Compound & System & Functional & Remark & Result \\
\hline
bare Pt(111) & one impact of a neutral 6.8 eV Xe atom, incident at 45° from the normal, on a line that passes 1.53 Å from Pt at the top and 1.54 Å from Pt at the top, slab at 0 K, depths below the host's highest atom, negative above it & r2SCAN molecular dynamics & one trajectory, not a mean & gain in potential energy (at 117.6 fs) 2.47 eV; gain in potential energy (at 134.5 fs) 1.93 eV; gain in potential energy (at 190.3 fs) 1.68 eV; gain in potential energy (at 243.3 fs) 1.63 eV; gain in potential energy (at 295.6 fs) 1.41 eV; gain in potential energy (at 348.1 fs) 0.85 eV \\
bare W(110) & one impact of a neutral 25 eV Ar atom, incident along the normal, on a line that passes 0.87 Å from W at the top and 0.84 Å from W 2.1 Å below the top, slab at 0 K, depths below the host's highest atom, negative above it & r2SCAN molecular dynamics & one trajectory, not a mean & gain in potential energy (at 1.2 fs) -0.03 eV; gain in potential energy (at 7.1 fs) 0.00 eV; gain in potential energy (at 13 fs) 0.21 eV; gain in potential energy (at 19 fs) 1.28 eV; gain in potential energy (at 25.3 fs) 7.86 eV; gain in potential energy (at 30 fs) 16.57 eV \\
graphite(0001) & one impact of a neutral 42 eV Ar atom, incident along the normal, aimed at a point 0.1 Å from the highest C atom, on a line that passes 0.10 Å from C at the top and 1.36 Å from C at the top, slab at 0 K, depths below the host's highest atom, negative above it & r2SCAN molecular dynamics & one trajectory, not a mean & gain in potential energy (at 59 fs) 24.80 eV; gain in potential energy (at 74.6 fs) 19.93 eV; gain in potential energy (at 84.2 fs) 17.70 eV; gain in potential energy (at 94.1 fs) 17.72 eV; gain in potential energy (at 136.2 fs) 14.52 eV \\
Cl-Si(100)(2×1) with one Si-Cl bond on each dimer atom & one impact of a neutral 50 eV Ar atom, incident at 75° from the normal, on a line that passes 0.97 Å from Cl 1.9 Å above the top and 0.70 Å from Cl 1.9 Å above the top, slab at 0 K, depths below the host's highest atom, negative above it & r2SCAN molecular dynamics & one trajectory, not a mean & gain in potential energy (at 118.4 fs) 3.64 eV; gain in potential energy (at 159.4 fs) 3.59 eV \\
bare Cu(111) & one impact of a neutral 5 eV H atom, incident along the normal, aimed at a point 0.1 Å from the highest Cu atom, on a line that passes 0.10 Å from Cu at the top and 1.36 Å from Cu 2.1 Å below the top, slab at 0 K, depths below the host's highest atom, negative above it & r2SCAN molecular dynamics & the total energy wasn't well conserved; one trajectory, not a mean; leaves out the loss to the electrons, which may be larger & gain in potential energy (at 10.3 fs) -1.21 eV; gain in potential energy (at 51 fs) 0.24 eV \\
β-Si₃N₄(0001) surface with 6.0 NH₂/nm² and 6.0 NH/nm² & recoil ejection of H from the surface, single trajectory, topmost H bonded to 1 surface N atom and given 5.363 eV of kinetic energy along the outward normal, 1.50 nm² supercell, T = 0 K & r2SCAN molecular dynamics & - & gain in potential energy (at 1.82 fs) 2.13 eV; gain in potential energy (at 4.51 fs) 4.14 eV; gain in potential energy (at 8.9 fs) 4.69 eV; gain in potential energy (at 15.69 fs) 4.87 eV; gain in potential energy (at 23.26 fs) 4.90 eV \\
fluorinated monoclinic HfO2(001), with 7.6 bridging F per nm² & recoil ejection of HfF from the surface, kick along the outward normal to the group HfF as a whole with ligands that it shared with its neighbours, which has 4 Hf-O, 1 Hf-F and 1 F-Hf bonds to the surface and whose Hf lies 1.13 Å below the highest atom, 1.06 nm² cell at 0 K, one trajectory after a recoil of 14.26 eV & r2SCAN molecular dynamics & may be off, as the trajectory didn't conserve energy well & gain in potential energy (at 15.18 fs) 1.94 eV; gain in potential energy (at 31.57 fs) 3.94 eV; gain in potential energy (at 49.51 fs) 5.93 eV; gain in potential energy (at 69.26 fs) 8.45 eV; gain in potential energy (at 98.45 fs) 9.51 eV; gain in potential energy (at 137.65 fs) 9.58 eV \\
Mo(110) without adsorbates & recoil ejection of Mo from the surface, 8.041 eV of kinetic energy imparted along the outward normal to the outermost Mo, bound to the surface by 10 Mo–Mo bonds, 0.84 nm² supercell at 0 K, one MD run & r2SCAN molecular dynamics & - & gain in potential energy (at 14.4 fs) 0.99 eV; gain in potential energy (at 26.79 fs) 2.09 eV; gain in potential energy (at 43.26 fs) 3.33 eV; gain in potential energy (at 62.05 fs) 4.45 eV; gain in potential energy (at 80.08 fs) 5.36 eV; gain in potential energy (at 105.96 fs) 6.30 eV \\